DFT results

At the DFT (PBEsol) level, BaO (P63/m) shows a volume per atom of 30.9 Å³ per atom. According to PET-OMat-S (machine-learned potential), TiCoGe (P-6m2) has a volume per atom of 13.7 Å³ per atom. At the hybrid DFT (HSE06) level, PtNiGeSi (Pmm2) shows a volume per atom of 13.7 Å³ per atom. According to AM05, Rb3As (Fm-3m) has a volume per atom of 38.3 Å³ per atom.